Ga5AlN2P4 (Cm, #8) by DFT (r2SCAN) → lattice parameter a 13.57 Å, b-axis lattice constant 3.630 Å, c-axis length 8.588 Å